First-principles data

r²SCAN+rVV10 predicts that SeO3 in R-3, No. 148 has a magnetic moment of 0.0 μ_B/atom.

r2SCAN meta-GGA predicts that PdIn3 in I-4, No. 82 has a magnetic moment of 0.0 μ_B/atom.

r²SCAN+U gives MnAs4O7 in P1 a magnetic moment of 0.0 μ_B/atom.

r2SCAN meta-GGA predicts that ZnAlMoO4 in P-4m2 has a magnetic moment of 0.0 μ_B/atom.

r²SCAN+rVV10 gives LiTmHfSe4 in P4122, No. 91 (remark: 4f moments left out) a magnetic moment of 0.0 μ_B/atom.

r2SCAN meta-GGA predicts that NiRu3Pt3 in Pnma, No. 62 has a magnetic moment of 0.0 μ_B/atom.

GGA-PBEsol predicts that LaPdSe in P63/mmc, No. 194 has a magnetic moment of 0.0 μ_B/atom.

r2SCAN meta-GGA gives BaPd2GeSi in Cc a magnetic moment of 0.0 μ_B/atom.